Calculated properties

crystal, symmetry, case, theory, remark, conduction band minimum below the vacuum level [eV]
GaSF, Pnnm, "sheet, 1 layer", r²SCAN+D3(BJ), -, 4.4
CdInSbS, R3m, "(11-20) surface, 8.8 Å film", LDA, -, 4.3
MgCd₃S₂Se₂ (112̄0), R3m, 6.3 Å slab, r²SCAN+D3(BJ)-ATM, -, 3.8
SrSn2Te3, C2/m, "(010) surface, 13.7 Å film", GGA-PBEsol, -, 4.7
InGaTe (112̄0), P3m1, 4.2 Å slab, TM, -, 3.9
CoPS (010), P2₁/c, 13.4 Å slab, HISS, -, 4.2
Mg₃HfTi₂N₆ (010), C2/m, 9.2 Å slab, HSE06, -, 2.9
Y₂GeCl₂, P3̄m1, "sheet, 2 monolayers", LDA, -, 4.7
BeZnS₂ (100), Pna2₁, 12.4 Å slab, r²SCAN+D3(BJ), -, 2.8
ordered InTe₀.₅Se₀.₅, P3̄m1, "sheet, 2 monolayers", HSE12s, -, 4.4
HgSbTeI (010), Cm, 10.6 Å slab, rVV10, -, 4.2
Fr₃IrF₆ (110), Fm3̄m, 6.8 Å slab, r²SCAN+D3(BJ), "doubtful: the cells may differ in a second way, such as a distortion that only some of them made, so their differences needn't come from the stated change", 1.2
SnGe₄C (010), Cm, 3.8 Å slab, r²SCAN, -, 4.0
diamond (C), -, "(111) face, 10.3-Å-thick slab passivated with hydrogen", HSE06, -, 0.6
ScBi₂SbTe₆, Pm, "sheet, 2 monolayers", r²SCAN+rVV10, doubtful, 4.8
GaSiO₃ (112̄0), P3̄1m, 7.0 Å slab, HSEsol, -, 3.6